Simulation summary

## Zn3Ca2STe4 in R3m
RS-DDH results
theoretical VBM–CBM gap: 2.2 eV

## Rb4SSe in P4/mmm
DFT-r2SCAN results
E_f: -1.2 eV per atom

## ZrTaSnTe6 in P3m1
r²SCAN+D3(BJ) results
volumetric mass density: 7.073 g/cm^3
nearest-neighbor distance averaged over all atoms: 2.877 Å
lattice constant a: 3.936 Å
lattice constant c: 20.24 Å
average distance from the Te site to its 3 nearest neighbors: 2.878 Å

## YPt2Cu in P4/mmm, on the lattice of YPt2Pd
DFT-r2SCAN results
nearest-neighbor distance averaged over all atoms: 2.875 Å
average distance from the Cu site to its 12 nearest neighbors: 2.897 Å

## beryllium cadmium oxide (BeCdO2) in Pmn21
SevenNet-l3i5 (machine-learned potential) results
average volume per atom: 11 A^3/atom

## zinc mercury oxide (Zn5HgO6) in C2/m
DFT-r2SCAN results
remark: without LO-TO splitting
highest-frequency Γ mode without LO–TO splitting: 523 cm⁻¹

## Mo-Cd compound MoCd4 in Im-3m
DFT-HSE06 results
E_f: 0.5 eV per atom

## calcium magnesium selenide (Ca2MgSe3) in P-3m1
SCAN results
average volume per atom: 24 A^3/atom

## calcium magnesium telluride (CaMg2Te3) in P-3m1
DFT-r2SCAN results
E_f: -1.3 eV per atom

## Mg6TeS5 in Cm
HSE06+D3(BJ) results
theoretical minimum direct band gap: 3.389 eV

## molybdenum phosphide (MoP2) in C2/m
r²SCAN+SOC results
average volume per atom: 15 A^3/atom

## Al3In2PAs4 in I-4m2, +2.4% [001]/[100] shear strain
DFT-r2SCAN results
theoretical minimum direct band gap: 1.441 eV

## AgGaSSe in C2/m
r²SCAN+rVV10 results
remark: without LO-TO splitting
highest-frequency Γ mode without LO–TO splitting: 389 cm⁻¹

## rubidium lithium zinc oxide (RbLiZnO2) in C2/m
DFT-PBEsol results
Debye temperature ΘD from the average sound velocity: 357.2 K

## half-Heusler CuMgSb
HISS results
theoretical VBM–CBM gap: 0.0 eV

## NbWIrCu in Pmm2
DFT-PBEsol results
intrinsic resistivity at 300 K: 22 micro-ohm cm